Calculated properties

compound  space group  theory  computed bandgap [eV]
TaMo6  R-3m  GGA-PBEsol  0.00
Ga4P3Sb  I-42m  HSE  1.63